V5Mo3 (P4/mmm); DFT-r2SCAN; crystallographic density Dx 8.028 g cm⁻³; mean distance to the closest neighbouring atom 2.624 angstrom; lattice parameter a 3.043 angstrom; lattice parameter c 12.12 angstrom; mean first-shell distance at the V site 2.784 angstrom
MgCd3Te3S (Cm); DFT-HSE06; crystallographic density Dx 5.026 g cm⁻³; mean distance to the closest neighbouring atom 2.635 angstrom; lattice parameter a 9.002 angstrom; lattice parameter b 8.995 angstrom; lattice parameter c 7.768 angstrom; conventional-cell β 125.3 °
MoNi3Al2 (P4/mmm); DFT-r2SCAN; crystallographic density Dx 7.460 g cm⁻³; mean distance to the closest neighbouring atom 2.491 angstrom; lattice parameter a 2.735 angstrom; lattice parameter c 9.701 angstrom; mean first-shell distance at the Ni site 2.639 angstrom
MgZn2As2 (P-3m1); DFT-r2SCAN; crystallographic density Dx 5.327 g cm⁻³; mean distance to the closest neighbouring atom 2.570 angstrom; lattice parameter a 4.051 angstrom; lattice parameter c 6.688 angstrom; mean distance d_avg of the 7 nearest atoms from the As site 2.658 angstrom
Zn2Y (Fd-3m); DFT-r2SCAN; crystallographic density Dx 6.466 g cm⁻³; mean distance to the closest neighbouring atom 2.868 angstrom; lattice parameter a 7.671 angstrom; mean distance d_avg of the 6 nearest atoms from the Zn site 2.712 angstrom
Y4N2Br5Cl (Cm); DFT-r2SCAN; crystallographic density Dx 4.386 g cm⁻³; mean distance to the closest neighbouring atom 2.571 angstrom; lattice parameter a 17.12 angstrom; lattice parameter b 3.863 angstrom; lattice parameter c 11.01 angstrom; conventional-cell β 121.7 °
LiBa2CuAs2 (P-6m2); DFT-r2SCAN; crystallographic density Dx 5.263 g cm⁻³; mean distance to the closest neighbouring atom 2.859 angstrom; lattice parameter a 4.462 angstrom; lattice parameter c 9.057 angstrom; mean distance d_avg of the 3 nearest atoms from the As site 2.576 angstrom
Cd2HgZnSe2S2 (Pmm2); DFT-HSE06; crystallographic density Dx 5.744 g cm⁻³; mean distance to the closest neighbouring atom 2.496 angstrom; lattice parameter a 4.152 angstrom; lattice parameter b 8.380 angstrom; lattice parameter c 5.924 angstrom; average distance d_avg from Se to the 4 nearest atoms 2.599 angstrom